HSEsol predicts that BiSbBr2 in C2/m has a computed band gap of 1.29 eV.

DD-r2SCANH with spin-orbit coupling predicts that Ca2ScSbO6 in R3 has a computed band gap of 7.33 eV.